{"formula": "Cu8Sb", "sg": "I4/mmm", "case": "(110) surface, 11.0 Å film", "xc": "DFT-r2SCAN", "computed bandgap [eV]": 0.0}
{"formula": "ScZr2Rh4Zn", "sg": "R-3m", "case": "(11-20) surface, 11.2 Å film", "xc": "DFT-HSE06", "computed bandgap [eV]": 0.0}
{"formula": "Sr₂HgGe", "sg": "No. 225", "xc": "DFT-r2SCAN", "computed bandgap [eV]": 0.2}
{"formula": "SrHOBr(112̄0) surface", "sg": "No. 186", "case": "4.1 Å thick layer", "xc": "HISS", "computed bandgap [eV]": 6.1}
{"formula": "Pd₂In", "sg": "No. 62", "xc": "DFT (LDA)", "computed bandgap [eV]": 0.0}
{"formula": "Cs₂ZnSnTe₄", "sg": "No. 121", "xc": "DFT-HSE06", "computed bandgap [eV]": 1.7}
{"formula": "VCoSi(112̄0) surface", "sg": "No. 166", "case": "7.5 Å thick layer", "xc": "DFT-r2SCAN", "remark": "doubtful", "computed bandgap [eV]": 0.0}
{"formula": "Cu₂TeSe₃", "sg": "No. 9", "xc": "WC", "computed bandgap [eV]": 0.4}
{"formula": "Fr₅HF₄(001) surface", "sg": "No. 87", "case": "9.2 Å thick layer", "xc": "DFT-HSE06", "computed bandgap [eV]": 3.2}
{"formula": "Sc₅MoN₆(010) surface", "sg": "No. 12", "case": "14.0 Å thick layer", "xc": "DFT-PBEsol", "computed bandgap [eV]": 0.0}
{"formula": "Lu₂CAt₂", "sg": "No. 164", "case": "2D sheet, 2L", "xc": "DFT (LDA)", "computed bandgap [eV]": 0.0}
{"formula": "Ti4C2SbP", "sg": "P-6m2", "case": "(11-20) surface, 4.8 Å film", "xc": "DFT-HSE06", "computed bandgap [eV]": 0.0}
{"formula": "Ti₃Cr₅", "sg": "No. 229", "xc": "mTASK", "remark": "doubtful", "computed bandgap [eV]": 0.0}
{"formula": "Zr₅NO₂(110) surface", "sg": "No. 15", "case": "9.8 Å thick layer", "xc": "DFT-r2SCAN", "computed bandgap [eV]": 0.0}
{"formula": "inverse perovskite Sr₃GeO(001) surface", "sg": "No. 62", "case": "10.6 Å thick layer", "xc": "DFT-HSE06", "computed bandgap [eV]": 0.3}
{"formula": "TaMoTe₄", "sg": "No. 31", "case": "2D sheet, 1-layer", "xc": "rVV10", "computed bandgap [eV]": 0.0}
{"formula": "TlHfS₂Cl", "sg": "No. 11", "xc": "DFT-HSE06", "computed bandgap [eV]": 2.2}
{"formula": "BeIn₂SiN₄", "sg": "No. 121", "xc": "DD-RSH-CAM", "computed bandgap [eV]": 2.9}
{"formula": "Nb₅Mn₄Ru(110) surface", "sg": "No. 123", "case": "6.5 Å thick layer", "xc": "DFT-r2SCAN", "computed bandgap [eV]": 0.0}
{"formula": "LaYO₂Te", "sg": "No. 107", "xc": "B3PW91", "computed bandgap [eV]": 2.7}
{"formula": "Ca2MgO3", "sg": "Immm", "case": "(001) surface, 9.8 Å film", "xc": "HSEsol", "computed bandgap [eV]": 3.2}
{"formula": "HfAuAg(100) surface", "sg": "No. 129", "case": "10.3 Å thick layer", "xc": "HISS+SOC", "computed bandgap [eV]": 0.0}
{"formula": "Ge₂SeTe", "sg": "No. 11", "xc": "GW (G0W0@r2SCAN)", "computed bandgap [eV]": 0.4}
{"formula": "ZnLuGaSeTe₃", "sg": "No. 1", "xc": "DFT-HSE06", "computed bandgap [eV]": 1.5}